Simulation summary

formula & space group & system & functional & remark & result \\
\hline
rhombohedral Al$_2$PtBa$_2$ & #166 & - & DFT-HSE06 & doubtful: it includes the strain energy of another functional's geometry & formation energy -0.64 eV/atom \\
monoclinic ScIBr & #11 & S substituting for Br, 1 in 8 & HSE06+D3(BJ) & doubtful: the cells may differ in a second way, such as a distortion that only some of them made, so their differences needn't come from the stated change & substitution energy -1.33 eV \\
tetragonal Pd$_4$La$_2$As$_3$P & #115 & - & optB88-vdW & - & density of states within about 0.4 eV of the Fermi level 0.355 states/eV per atom \\
tetragonal AlMo$_2$W & #131 & neutral Mo-on-Al antisite defect, 32-atom cell, from the pure elements & DFT-r2SCAN & - & formation energy 1.84 eV \\
Mg2Zn3S4Se & Imm2 & (100) surface, 7.8 Å film & MACE-MPA-0+D3(BJ) (machine-learned potential) & - & surface energy 0.64 J/m2 \\
MgYPdAg & F-43m & (110) surface, 7.2 Å film & r²SCAN+D3(BJ) & doubtful & density of states within about 0.2 eV of the Fermi level 0.626 states/eV per atom \\
rhombohedral ULa$_6$O$_{12}$ & #148 & neutral H interstitial, 38-atom cell & GAM & - & net spin moment of the cell 1 μB; largest spin moment on one atom 0.669 μB \\
hexagonal Ni$_4$CaBaGe$_2$ & #187 & Pt substituting for Ni (6-fold site), 1 in 16 & DFT-r2SCAN & - & substitution energy -0.75 eV \\
B1 TaC & - & Y substituting for Ta, 1 in 16 & DFT-HSE06 & doubtful & substitution energy 0.95 eV \\
4H(b)-TaSe$_2$ & - & C substituting for Se (site 2 of 2), 1 in 24 & SevenNet-0 (machine-learned potential) & doubtful: it includes the strain energy of another functional's geometry & substitution energy 1.66 eV \\
tetragonal Co$_4$ScMgB$_4$ & #123 & - & MS-B86bl & - & density of states within about 0.4 eV of the Fermi level 0.393 states/eV per atom \\
HfTaV & P3m1 & - & DFT-r2SCAN & doubtful & volume 18.4 Å³/atom \\
Ge10SiC & Cm & neutral Ge vacancy (site 4 of 10), 36-atom cell & GFN1-xTB (tight binding) & - & density of states within about 0.4 eV of the Fermi level 0.298 states/eV per atom \\
WFePt2 & P4/mmm & (110) surface, 7.7 Å film & DFT-r2SCAN & - & mean distance to the nearest neighbour 2.638 Å; distance between the film's outermost nuclei 5.738 Å; shortest distance between two atoms 2.599 Å \\
monoclinic AlBa$_2$SiP & #11 & - & DFT-PBEsol & - & lowest optical phonon at the zone centre (negative if imaginary) 49.90 cm⁻¹ \\
triclinic Y$_6$SbP$_2$S$_3$ & #2 & Cl substituting for S (site 2 of 2), 1 in 9 & DFT-HSE06 & - & substitution energy 1.39 eV \\
hexagonal Sn$_3$PtRh$_2$La$_3$ & #189 & (10$\bar{1}$0) face, 19.4 Å film & DFT-HSE06 & - & calculated band gap 0.00 eV \\
trigonal CuAu$_2$Y$_3$Mg$_3$ & #157 & neutral Mg-on-Y antisite defect, 27-atom cell & DFT-r2SCAN & - & mean outward shift of the defect site's first shell of neighbours -0.041 Å; largest shift of a host atom 0.092 Å \\
orthorhombic Sn$_3$Ag$_{12}$Au & #38 & neutral Au-on-Ag antisite defect (site 1 of 7), 32-atom cell & DFT-r2SCAN & - & mean outward shift of the defect site's first shell of neighbours 0.001 Å; largest shift of a host atom 0.034 Å \\
monoclinic Ti$_2$GeO$_6$ & #15 & (010) face, 12.3 Å film & DFT-PBEsol & - & calculated smallest direct gap 3.138 eV \\
rhombohedral Hf$_3$S$_5$Te & #146 & - & r²SCAN+D3(BJ) & - & formation energy -1.73 eV/atom \\
hexagonal ZnPtSr & #189 & - & DFT-PBEsol & without LO-TO splitting & highest zone-center phonon frequency 179 cm-1 \\
monoclinic Ni$_3$TlO$_6$ & #12 & (010) face, 8.4 Å film & DFT-r2SCAN & - & surface energy 1.02 J/m2 \\
antifluorite Rb$_2$O & #225 & (110) face, 4.7 Å film & HISS & - & electron affinity 0.84 eV \\